Calculated properties

[r2SCAN+rVV10] a free-standing (101) film of 6 cation layers cut from tetragonal (P42/nmc) Hf0.5Zr0.5O2, indexed on a 3.6 × 3.6 × 5.2 Å cell, Hf and Zr in alternate planes, 1×2 cell, bare, doped with 2 Y for Hf and 1 O vacancy per 90 Å² cell, dopants in the outermost cation layer at the face with the lower vacuum level before doping (remark: not checked against measurements; the doped film is only metastable): solution energy (taking up bixbyite Y2O3 and giving off monoclinic HfO2) = -1.029 eV per Y, change on doping in the vacuum-level step (face with the higher vacuum level before doping minus face with the lower vacuum level before doping) = 0.38 eV
[r2SCAN+rVV10] substrate-free ZrO₂ film with a thickness of 6 cation layers, cut parallel to the (010) plane of the polar Pca21 crystal, polar axis: c, supercell: 2×1 (54 Å²), surfaces: bare, defects per supercell: 2 Y_Zr + 1 V_O, dopant position: outermost cation layer (remark: not checked against measurements): solution energy (taking up bixbyite Y2O3 and giving off monoclinic ZrO2) = -0.073 eV per Y, change on doping in the vacuum-level step (face near the dopants minus far face) = -1.52 eV
[one-shot HSE06 on r2SCAN+rVV10 orbitals and geometries] unsupported w-AlN(0001) film (P6_3mc, 7 cation layers), p(2×2), +P face capped with 3 OH⁻ and −P face with 3 H⁺, 1 Y on Al sites per 33 Å², dopants in the top cation layer of the −P face (remark: not checked against measurements; includes a lasting rearrangement of the host): solution energy (taking up rock-salt YN and giving off wurtzite AlN) = 2.565 eV per Y
[PBEsol on r2SCAN+rVV10 geometries] unsupported w-GaN(0001) film (P6_3mc, 7 cation layers), 2×2 periodicity with 3 × (OH⁻ on the positive-polarization face + H⁺ on the negative-polarization face), Y_Ga doping of 1 per 35 Å² cell in the middle layers (remark: not checked against measurements): solution energy (taking up rock-salt YN and giving off wurtzite GaN) = 1.922 eV per Y